{"compound": "TbFe8Al4", "space_group": "I4/mmm", "method": "PBE", "lattice constant a [Å]": 8.497, "lattice constant c [Å]": 4.939}
{"compound": "GeSn2C3", "space_group": "P3m1", "system": "P = 2 GPa", "method": "rev-vdW-DF2", "volume [Å³ per atom]": 14.9}